DFT results

At the optB88-vdW//rev-vdW-DF2 level, SiH₃SiH₂ on Mo(321) with 5.4 preadsorbed Si atoms per nm² (slab cell with a surface area of 1.11 nm²) (remark: the same calculation in rev-vdW-DF2 missed its lab check on clean surfaces; a bond is so stretched that an adsorbate may be little more than its pieces) shows a formation energy w.r.t. SiH₄(g) + H₂(g) of -2.64 eV.
According to r²SCAN molecular dynamics, one impact of a neutral 50 eV Ar atom on hydroxylated monoclinic HfO2(-111), with 2.3 terminal OH, 2.3 bridging OH and 2.3 H2O per nm² (normal incidence aimed 1.16 Å from H and 1.18 Å from O, these being 0.2 Å above and 0.3 Å below the top respectively, slab at 0 K, at F_max on the projectile) (remark: one trajectory, not a mean) has a force F exerted on the projectile of 47.3 eV/Å, a distance between the projectile and the nearest Hf atom of 1.69 Å and a height of the topmost host atom minus that of the projectile of 1.94 Å.
At the RPBE on rescaled r²SCAN geometries level, a freestanding (001) thin film (t = 1.17 nm) of tantalum monoarsenide in I4₁md (asymmetric slab of 8 atomic layers, ordered F adlayer (8.4 atoms/nm²) on the Ta-terminated top surface, 300 K, transport along the higher-conductivity in-plane <100> direction) (remark: not checked against measurements) shows a ballistic conductance per unit width at E − E_F = -0.2 eV of 6.65 G₀/nm, a ballistic conductance per unit width at E − E_F = -0.1 eV of 6.58 G₀/nm, a ballistic conductance per unit width at E − E_F = +0.1 eV of 4.91 G₀/nm and a ballistic conductance per unit width at E − E_F = +0.2 eV of 4.20 G₀/nm.
At the rev-vdW-DF2//r²SCAN+rVV10 level, the etch step (*N)2(*NH)SiH + HF(g) + H2O(g) → (*N)(*NH)SiHF + *NH + H2O(g) (HF breaking the Si-N back bond (to *N), with H2O as the proton's relay) on Si-H/NH-terminated β-Si₃N₄(0001) at 6.0 and 6.0 nm⁻² respectively (A_cell = 1.50 nm²) (remark: not checked against measurements) shows a coadsorption energy E_coads of both reactant molecules (negative = bound) of -0.93 eV, a reaction energy from separated reactants to separated products of 0.08 eV, a reaction energy from separated reactants to separated products at the most favorable site found of -0.39 eV and an energy of reaction from infinitely separated reactants to surface-bound products prior to desorption of -0.20 eV.
At the RPBE on r²SCAN geometries level, a substitutional Bi impurity at the Pt site in platinum dialuminide in Fm-3m (rich limits from the elemental reference phases or the onset of spontaneous vacancy formation, neglecting secondary compound phases) (remark: not checked against measurements) shows a solution energy of Bi under Pt-rich conditions, relative to bulk Bi of 3.22 eV and a solution energy of Bi under Al-rich conditions, relative to bulk Bi of 0.58 eV.
According to PBE0-D3(BJ)/SMD//B3LYP-D4, the cleavage of the Hf-O bond in HfF₃-OSi(OH)₃ (a model cluster for Hf silicate) by aqueous HF (pathway with the entering group first bound to the metal, at 1 M etchant with 3 more explicit waters) (remark: this method missed its lab check; the change with temperature is unreliable; the metal has fewer neighbors than in many solids, so may react far more easily than its film; the metal may hold too few waters; ωB97M-V's barriers on metals are below measured ones; forms with a further bridge, which can be much lower, were left out) has a lg(k/s⁻¹) per bond from Eyring theory at 80 °C and c(etchant) = 1 mol/L of 7.4.
According to HSE06-D3(BJ)//r²SCAN+rVV10, the reaction O-As(OEt)2* + Sb(SiMe3)3 → O-As(OEt)(Sb(SiMe3)2)* + SiMe3(OEt) (ligand swap with a co-reactant; following O-H* + As(OEt)3 → O-As(OEt)2* + EtOH; the grafted As is bonded to one O of the surface) on α-cristobalite SiO₂(101) terminated by 4.9 non-geminal single silanol groups per nm² (in-plane supercell area 1.63 nm²) (remark: not checked against measurements) has an adsorption energy before reaction (negative if bound) of -1.08 eV, a reaction energy from separated reactants to separated products of -0.92 eV, a reaction energy at the most stable site found, from separated reactants to separated products of -1.00 eV, an E_rxn with the gaseous product still adsorbed, relative to the separated reactants of -1.40 eV and a ΔE_des of the gaseous product of 0.48 eV.
According to DFT-r2SCAN, a complex of a substitutional Ge impurity at the Si site and a vacant C site in 4H-carborundum (4H polytype, charge 0, on the C site with 4 Si at 1.89 Å and the Si site with 4 C at 1.89 to 1.90 Å, atom: Ge with 3 C at 1.96 to 2.10 Å, part of the defect) (remark: the vacancy's electrons may be shared out unevenly) has a ground-state Bader charge of Ge of 0.94 e.
According to HSE06 on r²SCAN geometries, an O atom (bonded to 3 Ga; 2.45 Å from the defect) at an O vacancy (charge 0; the missing O was bonded to 3 Ga; nearest metals Ga at 1.4 Å, Ga at 1.7 Å, Ga at 2.5 Å, Ga at 3.3 Å and Ga at 3.4 Å) in amorphous Ga2O3 (remark: such values missed their lab check; a learned potential made the glass) has a NQCC C_Q for ¹⁷O of 6.42 MHz.
At the DFT-HSE06 level, Cl interstitial in amorphous In-Zn-O (In:Zn = 1:2) (remark: a learned potential made the glass; not checked against measurements; a lower hop is often missed; one hop doesn't show how mobile it is; the sites that gave a value needn't be typical) shows a standard deviation over sites of the lowest single-hop barrier for Cl migration, charge -1 of 0.23 eV.
At the DFT-r2SCAN level, Ni migration along the Ti-terminated Rh(111)/TiN(111) coincidence interface (16:13 supercell match, relative rotation 13.9°, with the strain (-0.4% and -0.4%) applied to TiN) (remark: this method missed its lab check; an idealized interface; metastable, as the host can rebuild around the defect) shows an energy of the segregated solute minus that at its most stable site in bulk Rh of -0.12 eV.
At the LAK + Landauer transport level, Al solute at the Σ9 (114)[1-10] STGB in bcc W (taking the place of tungsten atoms, 1.17 solute atoms per square nanometre) (remark: the same calculation in r2SCAN missed its lab check on pure metals' clean boundaries; the functionals differ widely on the added resistance; may not be converged) shows a Δγ_GB (specific resistance change from the clean GB) of 0.040 fΩ m², an ASR (area-specific resistance) of 1.59 fΩ m², a mean electron reflectance of 54.9 % and an area-normalized Landauer conductance of 0.3456 ×10¹⁵ S/m².
According to B3LYP-D4/C-PCM, the second activated complex formed when an aqueous NH₂O⁻ ion cleaves the germanium–silicon bond of the SiGe model compound GeH(SiH₃)(OH)-SiH₃ (3 further explicit waters, etchant at 1 mol/L, direct path with no adduct; at this point: H transfer) has a Ge–Si distance to the leaving group of 4.139 Å and a magnitude of the imaginary wavenumber of 1119 cm⁻¹.
According to r²SCAN+rVV10, an unsupported 5-cation-layer Hf₀.₅Zr₀.₅O₂ (211) slab cleaved from the antipolar Pbca phase (Miller indices w.r.t. a = 10.0, b = 5.2, c = 5.1 Å, alternating Hf/Zr planes, free in-plane lattice, areas normalized to the unrelaxed cut, clean) (remark: not checked against measurements) has an average Bader charge on the cations of cation plane 1, counting from the surface of higher vacuum energy of 2.64 e, an average Bader charge on the cations of cation plane 2, counting from the surface of higher vacuum energy of 2.67 e, an average Bader charge on the cations of cation plane 3, counting from the surface of higher vacuum energy of 2.67 e, an average Bader charge on the cations of cation plane 4, counting from the surface of higher vacuum energy of 2.67 e and an average Bader charge on the cations of cation plane 5, counting from the surface of higher vacuum energy of 2.64 e.
At the r²SCAN with half a core hole level, an O atom (neighbours In at 2.06 Å (which has 6 O), In at 2.07 Å (5 O), In at 2.14 Å (5 O)) in amorphous mixed oxide of indium, gallium and zinc in the atomic proportions 3:1:1 (quenched, defect-free, sample ID 6, 1 eV broadening applied, energy calibrant: measured ZnO peak) (remark: such values missed their lab check; a learned potential made the glass) shows an O K-edge absorption onset at a cross section of 0.25 Mb of 531.11 eV, a centroid energy of the O K-edge absorption spectrum between 528 and 548 eV of 538.65 eV, a position of the 1st of 3 absorption peaks at the O K edge of 533.3 eV, an energy of the 2nd of 3 peaks in the O K-edge XANES of 538.5 eV and a position of the 3rd of 3 oxygen K-edge X-ray absorption peaks of 541.3 eV.
At the B3LYP-D4/C-PCM level, the aqueous cleavage of the Si-Ge bond of Si(OH)-Ge at a corner of a ten-atom cage cut from silicon and capped with H, as on a (111) face, with Si elsewhere (a cluster model of SiGe) by OH⁻ (explicit solvation by 3 extra waters, 1 molar etchant, direct channel, not via an adduct) (remark: this method missed its lab check; ωB97M-V's barriers for Ge and SiGe are far above those from measured etch rates) shows a Gibbs free energy rise ΔG (25 °C, between the two barrier-defining points of ωB97M-V) of 74.4 kJ mol⁻¹.